- H interstitial in amorphous In-Ga-Zn-O (In:Ga:Zn = 2:2:1), 168-atom supercell, sample 2, EF at the CBM, referenced to ½H2: HSE06 (remark: a learned potential made the glass; not checked against measurements; includes a lasting rearrangement of the glass) formation energy of a hydroxyl with two nearby trapped electrons at the most stable site in charge state -1 -0.10 eV
- interstitial hydrogen in amorphous indium tungsten oxide (In:W = 14:1), 156-atom supercell, sample 5, EF at the CBM, referenced to ½H2: r2SCAN (remark: a learned potential made the glass; not checked against measurements) formation energy of the energetically most favourable site, charge +1 -1.65 eV, minimum E_form over sites (q = -1, non-hydride structures omitted at q = -1) 1.19 eV, formation energy of a hydroxyl with two nearby trapped electrons at the most stable site in charge state -1 0.40 eV
- low-density amorphous InGaZnO4 (mass density 5.24 g/cm³) containing an H_i defect, 168-atom supercell, sample 6, EF at the CBM, referenced to ½H2: r2SCAN (remark: a learned potential made the glass; not checked against measurements; includes a lasting rearrangement of the glass) formation energy of a hydroxyl with two nearby trapped electrons at the most stable site in charge state -1 -0.02 eV
- O-vacancy defect in an a-In-Ga-O film composition of In:Ga = 3:1 (atomic), 180-atom supercell, sample 1, EF at the CBM, referenced to ½O2: HISS (remark: a learned potential made the glass; not checked against measurements) formation energy of the energetically most favourable site, charge +2 2.22 eV
- an O vacancy in amorphous In-Ga oxide (In:Ga = 2:1), 180-atom sample no. 7, Fermi level at the conduction band minimum, against ½O2: DD-PBE0 (remark: a learned potential made the glass; not checked against measurements; corrected for the glass's own relaxation) formation energy of the energetically most favourable site, charge +2 1.99 eV
- interstitial hydrogen in amorphous indium tungsten oxide (In:W = 5:1), 165-atom supercell, sample 1, EF at the CBM, referenced to ½H2: HSE06 (relaxed in HSE06) (remark: a learned potential made the glass; not checked against measurements) formation energy of the energetically most favourable site, charge +1 -0.96 eV, minimum E_form over sites (q = -1, non-hydride structures omitted at q = -1) 0.35 eV